ordered Sc0.75In0.25N (001) surface (Pmmn), 12.7 Å film
functional: r²SCAN
mean distance to the nearest neighbour: 2.213 Å
distance between the film's outermost nuclei: 11.06 Å
shortest distance between two atoms: 2.140 Å

sanguite (potassium trichloridocuprate(II)) (P21/c), (001) slab, 8.6 Å film
functional: GGA-PBEsol
remark: not the ground state
mean distance to the nearest neighbour: 2.351 Å
distance between the film's outermost nuclei: 8.540 Å
shortest distance between two atoms: 2.110 Å

Ti2NbPt3 (001) surface (Imma), 5.9 Å film
functional: r²SCAN
mean distance to the nearest neighbour: 2.756 Å
distance between the film's outermost nuclei: 4.075 Å
shortest distance between two atoms: 2.728 Å

V2Ti2O7 (P-1), (010) surface, 5.0 Å film
functional: HSE
mean distance to the nearest neighbour: 1.859 Å
distance between the film's outermost nuclei: 3.867 Å
shortest distance between two atoms: 1.796 Å

NbV4W5 (110) surface (P4/mmm), 4.4 Å film
functional: r²SCAN
mean distance to the nearest neighbour: 2.516 Å
distance between the film's outermost nuclei: 2.423 Å
shortest distance between two atoms: 2.486 Å

Pd5Al6 (110) surface (C2/m), 11.0 Å film
functional: r²SCAN
mean distance to the nearest neighbour: 2.521 Å
distance between the film's outermost nuclei: 9.813 Å
shortest distance between two atoms: 2.467 Å

KCaSbI6 (11-20) surface (P312), 7.8 Å film
functional: HSE
mean distance to the nearest neighbour: 2.965 Å
distance between the film's outermost nuclei: 8.139 Å
shortest distance between two atoms: 2.796 Å

K5AuCl4 (C2/m), (110) surface, 12.6 Å film
functional: HSE
mean distance to the nearest neighbour: 3.044 Å
distance between the film's outermost nuclei: 11.77 Å
shortest distance between two atoms: 2.882 Å

SrPt2In2 (010) surface (C2/m), 8.8 Å film
functional: r²SCAN
mean distance to the nearest neighbour: 2.780 Å
distance between the film's outermost nuclei: 6.782 Å
shortest distance between two atoms: 2.690 Å

Pd7CuP2 (100) surface (I4/mmm), 7.8 Å film
functional: r²SCAN
mean distance to the nearest neighbour: 2.407 Å
distance between the film's outermost nuclei: 5.901 Å
shortest distance between two atoms: 2.299 Å

Ta5Nb2Ni6 (10-11) surface (R-3m), 12.5 Å film
functional: r²SCAN
mean distance to the nearest neighbour: 2.525 Å
distance between the film's outermost nuclei: 11.78 Å
shortest distance between two atoms: 2.342 Å

PtNi8 (100) surface (I4/mmm), 11.2 Å film
functional: GGA-PBEsol
mean distance to the nearest neighbour: 2.410 Å
distance between the film's outermost nuclei: 9.767 Å
shortest distance between two atoms: 2.334 Å

α-Sr2VO4 (001) surface (I4/mmm), 6.3 Å film
functional: r²SCAN
mean distance to the nearest neighbour: 2.136 Å
distance between the film's outermost nuclei: 3.958 Å
shortest distance between two atoms: 1.901 Å

NiTeS2 (11-20) surface (R-3m), 3.4 Å film
functional: r²SCAN
mean distance to the nearest neighbour: 2.272 Å
distance between the film's outermost nuclei: 1.821 Å
shortest distance between two atoms: 2.144 Å

FePd3Cu (001) surface (Cmcm), 5.8 Å film
functional: GGA-PBEsol
mean distance to the nearest neighbour: 2.544 Å
distance between the film's outermost nuclei: 3.889 Å
shortest distance between two atoms: 2.510 Å

TiPt2Zn2 (C2/m), (001) surface, 13.3 Å film
functional: r²SCAN
mean distance to the nearest neighbour: 2.602 Å
distance between the film's outermost nuclei: 12.46 Å
shortest distance between two atoms: 2.548 Å

Sr4HgPb2 (R-3m), (0001) surface, 9.2 Å film
functional: r²SCAN
mean distance to the nearest neighbour: 3.437 Å
distance between the film's outermost nuclei: 6.808 Å
shortest distance between two atoms: 3.404 Å

MgAl2GeN4 (100) surface (I-42m), 11.3 Å film
functional: r²SCAN
mean distance to the nearest neighbour: 1.857 Å
distance between the film's outermost nuclei: 11.09 Å
shortest distance between two atoms: 1.747 Å

Y2AuAg3 (110) surface (P4mm), 5.2 Å film
functional: r²SCAN
mean distance to the nearest neighbour: 2.881 Å
distance between the film's outermost nuclei: 2.853 Å
shortest distance between two atoms: 2.806 Å

Ta6Cr5Mn (001) surface (Immm), 13.0 Å film
functional: r²SCAN
mean distance to the nearest neighbour: 2.618 Å
distance between the film's outermost nuclei: 10.77 Å
shortest distance between two atoms: 2.591 Å

YbPb (110) surface (P4/mmm), 10.0 Å film
functional: r²SCAN
remark: doubtful
mean distance to the nearest neighbour: 3.357 Å
distance between the film's outermost nuclei: 7.649 Å
shortest distance between two atoms: 3.353 Å

InGa3P2As2 (Cm), (010) surface, 10.0 Å film
functional: r²SCAN
mean distance to the nearest neighbour: 2.389 Å
distance between the film's outermost nuclei: 8.537 Å
shortest distance between two atoms: 2.312 Å

Sr2Sn, (001)-cut slab, about 10 Å thick, with Ca for the outermost Sr
functional: GGA-PBEsol
mean distance to the nearest neighbour: 3.252 Å
height between the outermost atoms: 7.730 Å
distance from a replaced site to the nearest atom of the rest of the film: 3.182 Å

FeCo4Pt, (10-10) film, about 10 Å thick, with Ni for the outermost Co
functional: GGA-PBEsol
mean distance to the nearest neighbour: 2.339 Å
height between the outermost atoms: 9.046 Å
distance from a replaced site to the nearest atom of the rest of the film: 2.232 Å